We ran WC on GaInAg2Te4 (I-4) and found that its Hill shear modulus is 15.11 GPa, its Young's modulus (Voigt–Reuss–Hill average) is 40.98 GPa, its Voigt-Reuss-Hill Poisson ratio ν_VRH is 0.356, its polycrystalline longitudinal sound velocity is 3.393 km/s, its aggregate shear-wave velocity V_S is 1.603 km/s and its Debye temperature from elastic constants is 168.9 K.
When a neutral Ni antisite on the Pd site in NiPdGe (P4/nmm) (24-site supercell) is calculated with PW91, the DOS within ~0.4 eV of E_F is 0.225 states/eV per atom.
When a (110) slab of LiGe (I4_1/a) (film 3.5 angstroms in thickness) is calculated with PET-OMAD-S (machine-learned potential), the surface energy is 0.59 J m-2.
We ran DFT (PBEsol) on a neutral Zr self-interstitial in ZrGeSb (P4/nmm) (24-site supercell) and found that its maximum host-atom displacement Δr_max is 0.447 Å.
We ran DFT (r2SCAN) on cubic TiC and found that its DOS within ~0.4 eV of E_F is 0.138 states/eV per atom.
When a (11-20) slab of TaTiC2 (R-3m) (film 4.6 angstroms in thickness) is calculated with WC, the work function Φ is 3.83 eV.
When the (11-20) surface of ferroelectric LiNbO3 (R3c) (5.1 Å film) is calculated with DFT (PBEsol), the avg. NN distance r_NN is 1.852 Å, the slab thickness between the outermost nuclei is 4.716 Å and the minimum interatomic distance is 1.784 Å.
We ran DFT (PBE) on Li6Sb2SeS5 (P1) and found that its E_f is -0.95 eV per atom.